| formula | symmetry | case | method | remark | result |
|---|---|---|---|---|---|
| elementary step SiH2I2* → SiH2I* + I* on CoSi2(111) (Si termination) with CH2CHCH2 pre-adsorbed at 6.3 per nm² | - | 1.12 nm² cell | harmonic transition-state theory on optB88-vdW//rev-vdW-DF2 | the same calculation in rev-vdW-DF2 missed its lab check on clean surfaces' barriers; the surface itself rearranges; the search may have missed a lower arrangement of the layer; a lower path may have been missed; no saddle, and the path may rise further | log10(k_f/s⁻¹) at 200 °C -8.7; log10(k_f/s⁻¹) at 300 °C -4.7; log10(k_f/s⁻¹) at 400 °C -1.9; log10(reaction probability per collision from the gas) at 300 °C, site blocking by the layer ignored -16.3 |
| silicon-I | - | pair made of antimony at a substitutional site and a carbon interstitial defect, net spin 0 μB at charge +1 and 1 μB at charge 0 | hybrid DFT (HSE06) | such values missed their lab check | emission linewidth at 0 K for electron capture by the +1 charge state 0.05 eV; PL FWHM (0 K, hole capture, initial charge 0) 0.14 eV |
| otherwise uncovered (10-10) surface of InN | - | reaction In(CH3)2* → InCH3* + CH3* (decomposition of an adsorbed fragment; the group's CH3 moves to a surface In atom that is three or more bonds from its site, and its In atom bonds to a surface N atom that is two bonds from its site) at two bonded surface atoms (In-H and N-In(CH3)2), 1.61 nm² cell | rev-vdW-DF2//r²SCAN+rVV10 | not checked against measurements; the initial surface has a lower form; the surface rearranged as it relaxed | energy of the products relative to the reactants -0.27 eV; reaction energy into the product at the optimal site identified -1.07 eV |
| gaseous Al(CH3S)F2 | - | - | ωB97X-D3(BJ) | - | electric dipole magnitude 2.20 D |
| amorphous In-Ga-Zn oxide (In:Ga:Zn = 1:4:1) | - | Ga atom (bonded to 4 O; 3.08 Å from the defect) at interstitial H (charge -1; as H on metal; nearest metals Zn at 1.7 Å, Zn at 1.7 Å, Ga at 2.6 Å, Ga at 3.1 Å and In at 3.3 Å) | DFT (r2SCAN) | not checked against measurements; a learned potential made the glass; usually not the lowest form at this charge; without the cell's charged background, about 0.2 eV higher per unit of positive charge; with the core hole its sign may differ | initial-state Ga 1s core-level shift (CLS) from the mean Ga binding energy in the defect-free film -0.50 eV; initial-state Ga 1s core-level binding energy shift relative to the same atom in the defect-free structure -0.05 eV |
| amorphous multicomponent oxide with In, Ga and Zn cations in a mole ratio of 1:3:6 | - | In atom (with a share of the trapped electrons; neighbours O at 2.15, 2.25, 2.27 and 2.55 Å; nearest metal Zn at 2.73 Å; 1.64 Å from the defect) at an O vacancy with one H 3.6 Å away (charge -1; as H on metal; the missing O was bonded to 4 Zn; the metals nearest to the vacant site are Zn at 1.6 Å, In at 1.6 Å, Zn at 1.9 Å, Zn at 3.3 Å and Zn at 3.5 Å) | r²SCAN ΔSCF | not checked against measurements; a learned potential made the glass; metals trap two of the electrons, and in HSE06 such forms are almost never as stable as charge +1; without the cell's charged background, about 0.2 eV higher per unit of positive charge | In 3d chemical shift in binding energy, referenced to the average of all In sites in the defect-free film -0.16 eV |
| ordered In0.25Al0.75As | P-43m | iridium substituting for indium, an ordered alloy | hybrid DFT (HSE06) | - | Ir–As nearest-neighbour bond length for charge +2 2.38 Å; iridium displacement from the lattice site in the +2 charge state 0.02 Å; Ir–As nearest-neighbour bond length for charge +1 2.40 Å; iridium displacement from the lattice site in the +1 charge state 0.07 Å; Ir–As nearest-neighbour bond length for charge 0 2.42 Å; iridium displacement from the lattice site in the 0 charge state 0.01 Å |
| clean rutile SnO2(110) | - | reaction Hf(NMe2)4 → Hf(NMe2)3* + NMe2* (dissociative adsorption), 1.29 nm² cell | r²SCAN+rVV10 | charge probably enters the slab's conduction band, so it's sensitive to the k-mesh and method; its electronic state is in doubt; sensitive to the slab's thickness; the saddle covers only a later part of the step | transition-state interatomic distance of the Hf–O bond made in the reaction 2.10 Å; transition-state interatomic distance of the N–Sn bond made in the reaction 2.17 Å; transition-state interatomic distance of the Hf–N bond broken in the reaction 3.98 Å; lower bound on the imaginary mode frequency at the first-order saddle point 900 cm^-1 |
| reaction IrCp(CO)2(g) + 1/2 H2(g) → Ir(s) + CpH(g) + 2 CO(g) | - | - | CCSD(T) with measured sublimation enthalpies | - | heat of reaction at 298 K (ΔH) 0.96 eV |
| prereaction complex for the ligand exchange PtH3F3(g) + AlH3(g) → PtH4F2(g) + AlH2F(g) | - | triplet | ωB97M-V//ωB97X-D3(BJ) | not checked against measurements; a species has a lower, rearranged form; strong spin-orbit coupling is left out | relative enthalpy ΔH at 298 K (isolated reactants taken as zero) -580.3 kJ mol⁻¹ |
| gaseous PbS2 | - | name: lead disulfide | binary-encounter-Bethe (BEB) theory on G0W0 levels//ωB97X-D3(BJ) | not checked against measurements; too low, as an outer core shell is left out | electron-impact ionization rate constant (Maxwellian EEDF, T_e = 2 eV) 7e-16 m³/s; electron-impact ionization rate constant (Maxwellian EEDF, T_e = 3 eV) 4.9e-15 m³/s; electron-impact ionization rate constant (Maxwellian EEDF, T_e = 5 eV) 2.7e-14 m³/s; electron-impact ionization rate constant (Maxwellian EEDF, T_e = 10 eV) 1.1e-13 m³/s |
| non-crystalline InGaZnO4 | - | O atom (bonded to 2 In and 1 Zn; 3.84 Å from the defect) at an O vacancy holding one H (charge -1; as H on metal; the missing O was bonded to 2 In and 1 Zn; nearest metals In at 1.8 Å, In at 1.9 Å, Zn at 2.2 Å, Ga at 2.8 Å and Ga at 3.0 Å) | DFT (r2SCAN) | such values missed their lab check; a learned potential made the glass; the structure isn't a minimum in HSE06; it may ionize in a larger cell; metals trap two of the electrons, and in HSE06 such forms are almost never as stable as charge +1 | nuclear quadrupole coupling constant C_Q of ¹⁷O 4.80 MHz; electric field gradient asymmetry parameter 0.63 |